We ran r²SCAN+U+rVV10 on Br8 K2 Mn3 (C2/m) and found that its nearest neighbours (Mn–Br) is 2.65 Å and its nearest neighbours (K–Br) is 3.19 Å.
We ran r²SCAN+rVV10 on At2 Lu2 Pb1 (P$\bar{3}$m1) and found that its nearest neighbours (Lu–Pb) is 2.99 Å and its nearest neighbours (Lu–At) is 3.22 Å.
We ran r²SCAN+rVV10 on RbGeI2Br (Cm) and found that its nearest neighbours (Ge–Br) is 2.49 Å, its nearest neighbours (Ge–I) is 2.80 Å and its nearest neighbours (Rb–I) is 3.99 Å.
When Bi1 La2 Sb1 Te2 (P$\bar{4}$m2) is calculated with r²SCAN+rVV10, the nearest neighbours (Bi–Sb) is 3.14 Å and the nearest neighbours (La–Te) is 3.26 Å.
We ran r2SCAN meta-GGA on Co1 Ti3 Zn2 (P4/mmm) and found that its nearest neighbours (Ti–Co) is 2.59 Å and its nearest neighbours (Ti–Zn) is 2.71 Å.
We ran r2SCAN meta-GGA on Ga3 La1 Sr1 (Cmcm) and found that its nearest neighbours (Ga–Ga) is 2.48 Å, its nearest neighbours (Sr–Ga) is 3.29 Å and its nearest neighbours (La–Ga) is 3.35 Å.
When Ho2Zn17 (R-3m) is calculated with r2SCAN meta-GGA, the nearest neighbours (Zn–Zn) is 2.51 Å and the nearest neighbours (Ho–Zn) is 3.05 Å.
We ran r²SCAN+rVV10 on Cl6 In1 Li1 Th1 (P$\bar{3}$1c) and found that its nearest neighbours (Li–Cl) is 2.58 Å, its nearest neighbours (Th–Cl) is 2.69 Å and its nearest neighbours (In–Cl) is 3.12 Å.
We ran r2SCAN meta-GGA on Si1 Ti1 Zr1 (I4/mmm) and found that its nearest neighbours (Ti–Ti) is 2.69 Å, its nearest neighbours (Ti–Si) is 2.70 Å and its nearest neighbours (Zr–Si) is 2.78 Å.
When Rh3 Zr7 (P6$_{3}$mc) is calculated with r2SCAN meta-GGA, the nearest neighbours (Zr–Rh) is 2.63 Å.
When Ni1 Ru1 Ti1 Zn1 (Pmmm) is calculated with r2SCAN meta-GGA, the nearest neighbours (Ni–Zn) is 2.53 Å and the nearest neighbours (Ti–Ru) is 2.53 Å.
We ran r²SCAN+rVV10 on C$_{12}$H$_{13}$BrO$_{3}$ (P2$_{1}$) and found that its nearest neighbours (H–O) is 0.98 Å, its nearest neighbours (C–H) is 1.08 Å, its nearest neighbours (C–C) is 1.38 Å, its nearest neighbours (C–O) is 1.39 Å and its nearest neighbours (C–Br) is 1.91 Å.
When KFeBr3 (Pnma) is calculated with r²SCAN+U+rVV10, the nearest neighbours (Fe–Br) is 2.52 Å and the nearest neighbours (K–Br) is 3.32 Å.
We ran r2SCAN meta-GGA on Ca6Cu2Si7 (C2/m) and found that its nearest neighbours (Si–Si) is 2.39 Å, its nearest neighbours (Cu–Si) is 2.42 Å, its nearest neighbours (Ca–Cu) is 3.02 Å and its nearest neighbours (Ca–Si) is 3.02 Å.
When Fe1 Ge1 O1 S1 (Pca2$_{1}$) is calculated with r2SCAN meta-GGA, the nearest neighbours (Ge–O) is 1.89 Å, the nearest neighbours (Fe–O) is 1.95 Å and the nearest neighbours (Fe–S) is 2.36 Å.
When Ag2 Ba1 Se4 Si1 (I222) is calculated with r²SCAN+rVV10, the nearest neighbours (Si–Se) is 2.28 Å, the nearest neighbours (Ag–Se) is 2.59 Å and the nearest neighbours (Ba–Se) is 3.38 Å.
We ran r²SCAN+rVV10 on C$_{3}$H$_{5}$LiO$_{2}$ (lithium propionate) (P2$_{1}$/c) and found that its nearest neighbours (H–C) is 1.09 Å, its nearest neighbours (C–O) is 1.26 Å and its nearest neighbours (Li–O) is 1.90 Å.
We ran r2SCAN meta-GGA on La4 Sn8 Zn1 (Pmm2) and found that its nearest neighbours (Zn–Sn) is 2.58 Å, its nearest neighbours (Sn–Sn) is 2.89 Å, its nearest neighbours (La–Sn) is 3.29 Å and its nearest neighbours (La–Zn) is 3.44 Å.
When In5 Pd11 (P2/m) is calculated with r2SCAN meta-GGA, the nearest neighbours (Pd–In) is 2.69 Å and the nearest neighbours (Pd–Pd) is 2.79 Å.
When Ga2GeSe (I-42d) is calculated with r2SCAN meta-GGA, the nearest neighbours (Ga–Ge) is 2.42 Å and the nearest neighbours (Ga–Se) is 2.56 Å.
When Au2 Pt2 Zn3 (C2/m) is calculated with r2SCAN meta-GGA, the nearest neighbours (Pt–Zn) is 2.55 Å and the nearest neighbours (Au–Zn) is 2.66 Å.
When Ca1 Cr2 O6 S2 Sr4 (P$\bar{4}$m2) is calculated with r2SCAN meta-GGA, the nearest neighbours (Cr–O) is 1.88 Å, the nearest neighbours (Sr–O) is 2.45 Å and the nearest neighbours (Ca–S) is 2.71 Å.
When Co1 Ge2 Ir1 Nb2 (Pm) is calculated with r2SCAN meta-GGA, the nearest neighbours (Co–Ge) is 2.43 Å, the nearest neighbours (Nb–Co) is 2.43 Å, the nearest neighbours (Ir–Ge) is 2.55 Å and the nearest neighbours (Nb–Ir) is 2.55 Å.
We ran r2SCAN meta-GGA on Mg2 Pt5 Zr1 (I4/mmm) and found that its nearest neighbours (Mg–Pt) is 2.73 Å, its nearest neighbours (Pt–Pt) is 2.85 Å and its nearest neighbours (Zr–Pt) is 2.85 Å.
When Ca1 Mg1 Sr1 (I4mm) is calculated with r2SCAN meta-GGA, the nearest neighbours (Ca–Mg) is 3.44 Å and the nearest neighbours (Sr–Mg) is 3.64 Å.
When Nd3 Pt2 (R$\bar{3}$) is calculated with r2SCAN meta-GGA, the nearest neighbours (Nd–Pt) is 2.96 Å.
We ran r2SCAN meta-GGA on Bi1 Cu2 Pd5 (I4/mmm) and found that its nearest neighbours (Pd–Cu) is 2.58 Å, its nearest neighbours (Pd–Bi) is 2.88 Å and its nearest neighbours (Pd–Pd) is 2.88 Å.
We ran r2SCAN meta-GGA on Ag2 F8 Pb1 Rh1 (P2/m) and found that its nearest neighbours (Rh–F) is 1.94 Å, its nearest neighbours (Ag–F) is 2.31 Å and its nearest neighbours (Pb–F) is 2.47 Å.
We ran r2SCAN meta-GGA on Hf2ZrPd3 (P4/mmm) and found that its nearest neighbours (Hf–Pd) is 2.76 Å and its nearest neighbours (Zr–Pd) is 3.02 Å.
When Nb3 Se2 Te6 W1 (Imm2) is calculated with r²SCAN+rVV10, the nearest neighbours (Nb–Se) is 2.57 Å, the nearest neighbours (W–Se) is 2.58 Å, the nearest neighbours (Nb–Te) is 2.78 Å and the nearest neighbours (W–Te) is 2.78 Å.
We ran r2SCAN meta-GGA on Ag1 Al1 Zn4 (C2/c) and found that its nearest neighbours (Zn–Zn) is 2.59 Å and its nearest neighbours (Ag–Al) is 2.63 Å.
When CrRhBr6 (C2) is calculated with r²SCAN+U+rVV10, the nearest neighbours (Rh–Br) is 2.49 Å and the nearest neighbours (Cr–Br) is 2.50 Å.